Simulation summary

* La2Mg6Ag in #12: DFT-r2SCAN bulk modulus 41 GPa
* Sr2GeO4 in P21/c: DFT-r2SCAN bulk modulus 88 GPa